Simulation summary

crystal & case & method & remark & result \\
\hline
4H-SiC (P63mc) doped with nitrogen to 3.0×10²¹ cm⁻³ (6.25% of the silicon sites) & ordered array of neutral impurities on quasi-cubic (k) sites, 4 nearest-neighbor C, pure host's r2SCAN lattice, local symmetry C$_{1h}$, spin-orbit coupling neglected & HSE06 on r²SCAN geometries & not checked against measurements; another form is close in energy, and other methods may prefer it & total magnetic moment per dopant 1 μ_B; magnetic moment of the nitrogen atom 0.35 μ_B; contribution of N's neighbours to the magnetic moment 0.21 μ_B \\
CH3C(O)CC(CH3)O adsorbed on Mo(110) & - & RPBE//rev-vdW-DF2 & the same calculation in rev-vdW-DF2 missed its lab check & energy of formation from CH$_{4}$(g), H$_{2}$O(g) and H$_{2}$(g) 4.81 eV \\